Computed values

crystal & system & theory & remark & result \\
\hline
clean TiN(100) & reaction [C4H9S]* + Mo(CO)6 → [C4H9S]Mo(CO)5* + CO at a full inhibitor layer of butanethiol (bound by BuSH → C4H9S* + ½ H2; 5.6 per nm²), supercell area 1.78 nm², p_gas = 10 Pa & transition-state theory on rev-vdW-DF2//r2SCAN+rVV10 & not checked against measurements; from a constrained structure, not a true saddle; the reference layer relaxed to a lower form; with estimated vibrations & log10 of the reaction probability per impingement at T = 250 °C -56.1 \\
a-Al2O3 with a surface OH coverage of 7.2 per nm² & reaction O-H* + MoCl5 → O-MoCl4* + HCl at a full inhibitor layer of FC6H4NH2 (bound by FC6H4NH2 + OH* → C6H5NF* + H2O; 3.6 per nm²), less one molecule per cell,, surface cell area 1.11 nm² & r2SCAN+rVV10 & not checked against measurements; one patch of a glass that a learned potential made; other bonds change too; the slab has a lower form & ΔEr for forming the adsorbed products from the non-interacting reactants -0.78 eV; energy of the separated products relative to the separated reactants -0.80 eV \\
clean Cu(111) & reaction Ru(EtCp)(dmpd) → C14H19Ru* + H* (by C-H scission; Ru(EtCp)(dmpd) = (2,4-dimethylpentadienyl)(ethylcyclopentadienyl)ruthenium) at a full inhibitor layer of acetylacetone (enol) (bound by Hacac → C5H7O2* + ½ H2; 2.7 per nm²), less one molecule per cell,, supercell area 1.48 nm², p_gas = 10 Pa & transition-state theory on r2SCAN+rVV10 & not checked against measurements; assumes that the H is carried off; the inhibitors move aside, over an unknown barrier; with estimated vibrations & log10 of the net rate per site in s⁻¹ at 150 °C, for this reaction in the absence of competing ones -4.0; log10 of the net rate per site in s⁻¹ at 250 °C, for this reaction in the absence of competing ones -3.4; log10 of the net rate per site in s⁻¹ at 350 °C, for this reaction in the absence of competing ones -3.0 \\
a-SiO2 with a surface OH coverage of 4.1 per nm² & reaction O-[C10H23Si]* + MoO2Cl2 → O-MoOCl2(O[C10H23Si])* at a full inhibitor layer of (dimethylamino)dimethyl(octyl)silane (bound by SiMe2(nOct)(NMe2) + H* → SiC10H23* + C2H7N; 2.8 per nm²), supercell area 1.45 nm², p_gas = 10 Pa & transition-state theory on HSE06-D3(BJ)//r2SCAN+rVV10 & not checked against measurements; an unconfirmed saddle; one patch of a glass that a learned potential made; the slab has a lower form; with estimated vibrations & log10 of the surface reaction rate constant relative to the adsorbed state, k in s⁻¹, T = 400 °C -4.8 \\
clean Ru(0001) & reaction HfCp(NMe2)3 → C11H22HfN3* + H* (by C-H scission; HfCp(NMe2)3 = (cyclopentadienyl)tris(dimethylamido)hafnium) at a full inhibitor layer of benzenethiol (bound by PhSH → C6H5S* + ½ H2; 1.9 per nm²), less one molecule per cell,, surface cell area 1.57 nm² & rev-vdW-DF2//r2SCAN+rVV10 & not checked against measurements; an unconfirmed saddle; the inhibitors move aside, over an unknown barrier & ΔE‡ relative to the separated reactants -1.07 eV; ΔE‡ (from the adsorbed state) 0.42 eV; ΔETS, inhibited minus uninhibited surface, each at its best site 1.26 eV \\
clean W(110) & reaction SiH2I2 → SiH2I* + I* at a full inhibitor layer of aniline (bound by aniline → C6H6N* + ½ H2; 2.7 per nm²), less one molecule per cell,, supercell area 1.48 nm², p_gas = 10 Pa & transition-state theory on r2SCAN+rVV10 & not checked against measurements; an upper limit; with estimated vibrations & log10 of the reaction probability per impingement at T = 400 °C 0.0 \\
Si(100)-(2×1), with one NH2 and one H on each dimer, and every NH2 on the same side of the row & reaction N-H* + MoCl5 → N-MoCl4* + HCl, 1.18 nm² cell & optB88-vdW//r2SCAN+rVV10 & not checked against measurements; other bonds change too; the adsorbed by-product has given its proton to another atom & ΔEr for forming the adsorbed products from the non-interacting reactants -1.43 eV; ΔE_des (gaseous product) 0.77 eV \\
rutile SnO2(110), hydroxylated (terminal OH: 4.7 nm⁻², bridging OH: 4.7 nm⁻²) & reaction O-H* + MoO2Cl2 → O-MoO2Cl* + HCl, supercell area 1.29 nm², p_gas = 10 Pa & transition-state theory on HSE06-D3(BJ)//r2SCAN+rVV10 & r2SCAN+rVV10 missed its lab check on sticking probabilities; sensitive to the slab's thickness & Arrhenius activation energy of the reaction from the adsorbed state at 250 °C 0.61 eV; log10 of the surface reaction rate constant relative to the adsorbed state, k in s⁻¹, T = 250 °C 7.4; log10 of the backward rate constant (s⁻¹) at 250 °C 9.8; log10 of the reaction probability per impingement at T = 250 °C -0.4 \\
a-HfO2 with a surface OH coverage of 6.7 per nm² & methoxo(methyl)bis(methylcyclopentadienyl)hafnium adsorbed on a full inhibitor layer of ethanol (bound by EtOH + OH* → C2H5O* + H2O; 5.9 per nm²), surface cell area 1.19 nm² & transition-state theory on HSE06-D3(BJ)//r2SCAN+rVV10 & not checked against measurements; one patch of a glass that a learned potential made; with estimated vibrations & Arrhenius E_des for intact molecular desorption at 250 °C 0.80 eV; log10(k_des/s⁻¹) for molecular desorption at 150 °C 9.3; log10(k_des/s⁻¹) for molecular desorption at 250 °C 11.1; log10(k_des/s⁻¹) for molecular desorption at 350 °C 12.3 \\
clean Pt(111) & reaction Hf(NMe2)4 → C8H23HfN4* + H* (by C-H scission; Hf(NMe2)4 = tetrakis(dimethylamido)hafnium) at a full inhibitor layer of butanal (bound by butanal → C4H7O* + ½ H2; 5.4 per nm²), less one molecule per cell,, supercell area 1.67 nm², p_gas = 10 Pa & transition-state theory on optB88-vdW//r2SCAN+rVV10 & not checked against measurements; a product has no bond to the surface, and might desorb; assumes that the H is carried off; the reference layer relaxed to a lower form; with estimated vibrations & log10 of the net rate per site in s⁻¹ at 150 °C, for this reaction in the absence of competing ones -6.4; log10 of the net rate per site in s⁻¹ at 250 °C, for this reaction in the absence of competing ones -6.3; log10 of the net rate per site in s⁻¹ at 350 °C, for this reaction in the absence of competing ones -6.3 \\
wurtzite CoO(0001) with 5.7 bridging OH per nm² (a model of native cobalt oxide) & reaction O-H* + Mo(cht)(CO)3 → O-Mo(CO)3(cht·H)* (Mo(cht)(CO)3 = tricarbonyl(cycloheptatriene)molybdenum), supercell area 1.40 nm², p_gas = 10 Pa & transition-state theory on HSE06-D3(BJ)//r2SCAN+rVV10 & r2SCAN+rVV10 missed its lab check on sticking probabilities; includes a rearrangement of the surface; the adsorbed molecule has a nearly broken bond; with estimated vibrations & log10 of the surface reaction rate constant relative to the adsorbed state, k in s⁻¹, T = 250 °C -3.2 \\
hydroxylated hexagonal La2O3(0001), with 10.0 OH per nm² & reaction [C6H6N]* + MoCl5 → Cl* + [C6H6N]MoCl4 at a full inhibitor layer of aniline (bound by aniline + OH* → C6H6N* + H2O; 3.3 per nm²), 1.20 nm² cell, gas at 10 Pa & transition-state theory on optB88-vdW//r2SCAN+rVV10 & not checked against measurements; from a constrained structure, not a true saddle; other bonds change too; the constraint may raise the top; the slab has a lower form; the surface has many forms, and lower ones may exist; with estimated vibrations & log10 of the backward rate constant (s⁻¹) at 400 °C -5.1 \\
clean (111) face of CoSi2 exposing a Si-Co-Si triple layer & HfCl4 adsorbed on a full inhibitor layer of aniline (bound by aniline → C6H6N* + H*; 3.6 per nm²), less one molecule per cell,, surface cell area 1.10 nm² & optB88-vdW//r2SCAN+rVV10 & not checked against measurements & molecular ΔE_ads (negative for binding) -1.19 eV \\
a-Ta2O5 (4.7 OH nm⁻²) bearing O-Ru(cymene)(chd·H)* from O-H* + Ru(cymene)(chd) → O-Ru(cymene)(chd·H)* & H2 adsorbed, surface cell area 1.27 nm² & optB88-vdW//r2SCAN+rVV10 & not checked against measurements; one patch of a glass that a learned potential made; the slab has a lower form & molecular ΔE_ads (negative for binding) -0.16 eV \\
bare Mo(110) & reaction [C5H7O2]* + MoF6 → F* + [C5H7O2]MoF5* at a full inhibitor layer of acetylacetone (enol) (bound by Hacac → C5H7O2* + ½ H2; 3.3 per nm²), 1.54 nm² cell, gas at 10 Pa & transition-state theory on r2SCAN+rVV10 & not checked against measurements; each molecule is taken to wait as the bound ion; the adsorbed precursor is ionized, so this holds only at about one per cell; with estimated vibrations & base-10 logarithm of the Arrhenius A factor for reaction from the adsorbed precursor state in s⁻¹ at 400 °C 12.3; log10 of the surface reaction rate constant relative to the adsorbed state, k in s⁻¹, T = 400 °C -8.0 \\
Si0.5Ge0.5(100) whose mixed Si-Ge dimers bear OH on Si and H on Ge, on alternating sides of the row & reaction O-H* + HfCl4 → O-HfCl3* + HCl, supercell area 1.22 nm², p_gas = 10 Pa & transition-state theory on HSE06-D3(BJ)//r2SCAN+rVV10 & r2SCAN+rVV10 missed its lab check on sticking probabilities; one random arrangement of the alloy & Arrhenius activation energy of the reaction from the adsorbed state at 250 °C 0.64 eV; log10 of the surface reaction rate constant relative to the adsorbed state, k in s⁻¹, T = 250 °C 6.6; log10 of the backward rate constant (s⁻¹) at 250 °C 9.1; log10 of the reaction probability per impingement at T = 250 °C 0.0 \\